tetragonal (P42/nmc) ZrO2 with Si on 12.5% of the cation sites (stress-free, one quasi-random Zr28Si4O64 cell) was studied in HSE06 on r2SCAN+rVV10 geometries (remark: the same calculation in r2SCAN+rVV10 missed its lab check; the monoclinic phase is strongly distorted; a more distorted form of the stress-free monoclinic phase is lower; the tetragonal cell is distorted, and is tetragonal only on average), where its energy difference from the monoclinic phase, E − E$_{monoclinic}$ equals -49.2 meV per formula unit.